First-principles data

Calculations on the reaction O-AlMe(OiPr)* + OH → O-AlMe(OCMe2)* + H2O (hydrogen abstraction by a radical; following O-H* + AlMe2(OiPr) → O-AlMe(OiPr)* + CH4; the grafted Al is bonded to one O and one OH of the surface) on α-cristobalite SiO2(101) with a single-silanol density of 4.9 nm⁻² (1.63 nm² supercell) with HSE06-D3(BJ)//r2SCAN+rVV10 (remark: not checked against measurements; no saddle was found) yield an overall barrier (largest rise from any state to a later one, desorption included) of 0.60 eV.

With rev-vdW-DF2//r2SCAN+rVV10, we obtain for the etch step *TaF2 + *F → TaF3(g) (the Ta is an adatom, and takes F from the terrace) on Ta(110) + 7.3 F nm⁻² (terrace) (1.23 nm² surface cell) (remark: not checked against measurements; a structure isn't fully relaxed) an overall barrier (largest rise from any state to a later one, desorption included) of 3.65 eV.

With RPBE on rescaled rev-vdW-DF2 geometries, we obtain for hydrogen ingress at the Si/Ti-terminated (0001) face of Ti5Si3 (2.1 H/nm², most stable site at depth ≤ 2.15 Å → most stable site at 2.15–4.3 Å depth) (remark: not checked against measurements) an overall barrier (without zero-point energy) of 0.33 eV.

With HSE06-D3(BJ)//r2SCAN+rVV10, we obtain for the ligand transfer F* + SiCl3(CH3) → Cl* + SiFCl2(CH3), which hands Cl to a top Mg atom (originally bonded to 5 F) on (110) surface of MgF2 (1.58 nm² surface cell) (remark: r2SCAN+rVV10 missed its lab check on barriers; a more strongly bound state lies off this path) an overall barrier (largest rise from any state to a later one, desorption included) of 0.84 eV.